Simulation summary

compound, symmetry, theory, mean atomic volume [Å³ per atom]
ScPd5Si, "P4/mmm, No. 123", DFT-PBEsol, 15.2
MgWS4, "P2/c, No. 13", BLYP, 21.9
SrGaSi, "P-6m2, No. 187", hybrid DFT (HSE06), 24.0
TiSiC2, "P3m1, No. 156", DFT-PBEsol, 11.5